First-principles data

[HSE06] BeZnCd₂S₄ (#111) (remark: doubtful: it includes the strain energy of another functional's geometry): energy of mixing ΔE_mix (reference states: BeCd₃S₄ and BeZn₃S₄, both in space group P4̄3m) = 14.23 meV/atom